DFT results

Q: What does r²SCAN-D4//ωB97X-D3(BJ) give for the gas-phase dissociative electron attachment e⁻ + PdOCl → PdO⁻ + Cl (remark: not checked against measurements)?
A: The thermodynamic threshold energy at 0 K is 1.70 eV.

Task: estimate the DFT (PBEsol) result for interstitial B in Rh (Fm-3m) (remark: not checked against measurements).
Answer: formation energy relative to the most stable B site 0.00 eV

Q: What does ωB97M-V/SMD//B3LYP-D4 with 12 explicit outer waters give for the aqueous half-reaction [Pd(OH)2(H2O)4]²⁺ + 2 H⁺ + 2 e⁻ ⇌ [Pd(H2O)4]²⁺ + 2 H2O (remark: the method's mean absolute error on like measurements is 0.19 V; a structure keeps a stray imaginary mode)?
A: The standard redox potential (vs. SHE) is 1.72 V.

Q: What does HSE06//r²SCAN+rVV10 give for the reaction O(surface) + 2 HCl(g) → 2 Cl(surface) + H2O(g) on previously adsorbate-free (110) face of rutile-structure SnO2 in which 2 chlorine atoms take the place of each of 4.7 oxygen atoms per nm² (1.29 nm² cell) (remark: not checked against measurements; sensitive to the slab's thickness)?
A: The average reaction energy from zero to this coverage is -1.42 eV and the coverage-averaged reaction energy, 3.1 nm⁻² → this coverage is -0.75 eV.

Q: What does DFT-LDA give for tetragonal (P42/nmc) Hf0.5Zr0.5O2 with Si on 6.25% of the cation sites (clamped to the polar phase's (001) plane at +1% biaxial strain, in its own lowest orientation, one quasi-random Hf15Zr15Si2O64 cell) (remark: not checked against measurements; the tetragonal cell is distorted, and is tetragonal only on average)?
A: The average high-frequency dielectric constant ε∞ is 5.16.

Q: What does r²SCAN+rVV10 give for isolated Hf atom on substrate-free single-layer h-BN with a 21.8° misorientation tilt boundary of pentagons and heptagons having homonuclear B-B bonds (where it lands from above)?
A: The q_Bader(Hf) is 1.26 e, the Hirshfeld moment on Hf is 0.40 Bohr magnetons, the net magnetic moment (spin) is 0 Bohr magnetons, the nearest-neighbour Hf–N distance is 2.00 Å and the nearest-neighbour Hf–B distance is 2.18 Å.

Q: What does LAK on r²SCAN geometries give for a Zn atom (bonded to 4 O; 3.20 Å from the defect) at an O vacancy holding one H (charge +1; as H on metal; the missing O was bonded to 4 Zn; nearest metals Zn at 1.9 Å, Zn at 2.0 Å, Zn at 2.0 Å, Zn at 2.8 Å and Zn at 3.1 Å) in a-In-Zn-O (cation ratio In:Zn = 1:5) (remark: such values missed their lab check; a learned potential made the glass)?
A: The ⁶⁷Zn NQCC (C_Q) is 17.0 MHz.

Q: What does ωB97M-V/SMD//B3LYP-D4 give for the aqueous cleavage of the In-N bond of [In(OH)3-NH2]⁻ (a cluster model of InN in an alkali) by HF (3 further explicit waters, etchant at 1 mol/L, a path on which the metal first binds the new group) (remark: this method missed its lab check; the change with temperature is unreliable; the metal has fewer neighbors than in many solids, so may react far more easily than its film; the metal may hold too few waters; ωB97M-V's barriers on metals are below measured ones)?
A: The Gibbs free energy barrier at 80 °C (largest rise from the reactants or any preceding minimum) is 39.2 kJ/mol and the log10 of the pseudo-first-order Eyring rate constant per bond in s⁻¹ at 80 °C and 1 mol/L etchant is 7.1.

Q: What does PBE0-D3(BJ)//ωB97X-D3(BJ) give for the gas-phase silylation Ru(EtCp)(dmpd) + SiH4 → Ru(EtCp)(SiH3) + Hdmpd (Hdmpd: 2,4-dimethyl-1,3-pentadiene, dmpd: 2,4-dimethylpentadienyl) (remark: not checked against measurements; the saddle lies below the separated products)?
A: The ΔH‡(298 K) relative to separated reactants on the singlet surface is 17.9 kJ/mol.

Q: What does a collision-limit estimate on PBE0-D3(BJ) give for the gas-phase reaction AsH2(NEt2) → AsH2 + NEt2 (remark: not checked against measurements)?
A: The log10 of an upper bound on the high-pressure rate constant in s⁻¹ at 200 °C is -4.1, the log10 of an upper bound on the high-pressure rate constant in s⁻¹ at 300 °C is -0.2 and the log10 of an upper bound on the high-pressure rate constant in s⁻¹ at 400 °C is 2.6.

Q: What does B2GP-PLYP-D3(BJ)//ωB97X-D3(BJ) give for the gas-phase dissociative ionization e⁻ + acnac → CH3NCCHC(O)CH3⁺ + CH3 + 2 e⁻ (parent molecule: the neutral radical of the 4-methylamino-3-penten-2-onato ligand) (remark: not checked against measurements)?
A: The thermodynamic threshold energy at 0 K is 9.47 eV.

Q: What does r²SCAN+rVV10 give for the 180° polarization domain wall on (21-30) in wurtzite-structure ZnO (an IDB* with a kink every 2½ cells, whose step moves those kinks, at +5% biaxial strain across the polar axis) (remark: not checked against measurements)?
A: The wall energy is 127.7 mJ/m², the activation energy per unit area for moving the entire domain wall one step is 30.5 mJ/m², the Ec for barrierless motion of the whole domain wall (0 K) is 6.5 MV/cm and the polarization change from one side of the DW to the other is 122.4 μC cm⁻².

Q: What does r²SCAN-D4/SMD//B3LYP-D4 give for Si–C bond cleavage in the SiC or SiCO cluster model SiF3-CH2SiH3 by HF2⁻ in aqueous solution (3 further explicit waters, etchant at 1 mol/L, associative path) (remark: this method missed its lab check)?
A: The Gibbs free energy barrier at 25 °C (largest rise from the reactants or any preceding minimum) is 91.6 kJ/mol and the log10 of the pseudo-first-order Eyring rate constant per bond in s⁻¹ at 25 °C and 1 mol/L etchant is -3.2.

Task: estimate the HSE06 (relaxed in HSE06) result for nitrogen incorporated in place of oxygen in an amorphous Ga-Zn-O network (Ga-to-Zn ratio of 2 to 1) (at an O site originally bonded to Ga at 1.94 Å, Zn at 1.97 Å, Zn at 1.98 Å, Ga at 2.13 Å) (remark: a learned potential made the glass; not checked against measurements, and a related check on crystals missed; one site in one model).
Answer: effective electron correlation energy (U) -0.33 eV

Q: What does LAK on r²SCAN geometries give for an O atom (neighbours Ga at 1.83 Å (which has 3 O), Ga at 1.83 Å (4 O), In at 2.19 Å (5 O); 3.41 Å from the defect) at an O vacancy holding one H (charge 0; as H on metal; the missing O was bonded to 1 In and 2 Ga; nearest metals Ga at 1.6 Å, Ga at 1.9 Å, In at 2.5 Å, Zn at 3.3 Å and In at 3.5 Å) in amorphous indium gallium zinc oxide with an atomic ratio of In:Ga:Zn = 1:3:2 (remark: a learned potential made the glass; it may ionize in a larger cell; this form is never the stable one in HSE06)?
A: The s-orbital spin population in the atom's PAW sphere is 0.005 electrons and the p spin population ρp inside the atom's PAW sphere is 0.053 electrons.

Q: What does r2SCAN meta-GGA give for iridium in place of an tantalum atom in amorphous Ta50Si20N30 (mean over sites) (remark: a learned potential made the glass)?
A: The q_Bader(Ir) is -1.00 e, the Ir Bader volume is 20.3 Å³, the magnetic moment per Ir atom is 0.0 Bohr magnetons and the first-neighbour distance of the Ir atom is 2.07 Å.

Task: estimate the ωB97M-V//ωB97X-D3(BJ) result for F atom elimination from CFCl2I upon gas-phase electron capture to leave the CCl2I⁻ anion (remark: not checked against measurements).
Answer: thermodynamic threshold energy at 0 K 2.31 eV

Q: What does HSE06 hybrid DFT give for P21/c-phase HfO2 with 12.5% of cation sites Y, 6.25% of cation sites Ce and 3.12% of O sites vacant to compensate charge (stress-free, one quasi-random Hf26Y4Ce2O62 cell)?
A: The tr(ε^S)/3 (static, relative) is 17.6, the lowest eigenvalue of the clamped static dielectric tensor is 15.8, the second-largest principal static permittivity at constant strain is 17.6 and the largest principal static dielectric constant at fixed strain is 19.3.

Task: estimate the ωB97M-V//r²SCAN+rVV10 result for the etch step (*Si)SiH3 → *SiH + SiH2(g) (SiH2 leaving) on Si(111) with every top Si atom bearing a single H (1.15 nm² cell) (remark: r2SCAN+rVV10 missed its lab check on desorption; a structure isn't fully relaxed).
Answer: E_rxn to the isolated products 2.71 eV

Q: What does DFT (PBEsol) give for Hf0.5Zr0.5O2:In,Ta (3.12 and 3.12 cat%, respectively) in the monoclinic P21/c phase (stress-free, one quasi-random Hf15Zr15InTaO64 cell) (remark: not checked against measurements)?
A: The smallest pseudocubic lattice constant is 5.110 Å, the pseudocubic lattice parameter bpc, with apc ≤ bpc ≤ cpc is 5.192 Å and the longest edge of the pseudocubic cell is 5.282 Å.

Q: What does PBEsol at r²SCAN's lattice give for a B–Na defect pair (B_Si–Na_i) in α-quartz silicon dioxide (P3_221) (charge 0, C1 symmetry)?
A: The average distance between the defect B atom and 2 neighboring O atoms is 1.442 Å.

Q: What does DFT (PBEsol) give for antimony diffusion along the Σ5 (310)[001] symmetric tilt grain boundary in fcc copper (remark: the same calculation in r2SCAN missed its lab check; may depend on the cell's width)?
A: The migration barrier of the Sb_Cu–V_Cu complex in the [1-30] direction is 1.32 eV.

Q: What does RPBE + harmonic transition-state theory on rescaled rev-vdW-DF2 geometries and vibrations give for H diffusion in Mo toward the stepped (321) surface (1.8 H atoms/nm², from its most stable site up to 2.15 Å deep to that on the surface, no tunneling)?
A: The log₁₀ k (T = 200 °C, k in s⁻¹) is 12.4, the log₁₀ k (T = 300 °C, k in s⁻¹) is 12.5 and the log₁₀ k (T = 400 °C, k in s⁻¹) is 12.7.

Q: What does HSE06 (partly with r²SCAN force constants) + T-matrix and Boltzmann transport give for interstitial Fe in wurtzite AlN (P63mc) (charge +1, 3 unpaired electrons, no free-carrier scattering, 1e20 defects/cm³) (remark: the same calculation in r2SCAN missed its lab check on dopants that give free carriers; the defect's scattering is probably a little low; leaves out scattering by the defect's spin or reorientation)?
A: The κL (⊥ c, 300 K) is 155 W m⁻¹ K⁻¹ and the c-axis lattice thermal conductivity κL at 300 K is 143 W m⁻¹ K⁻¹.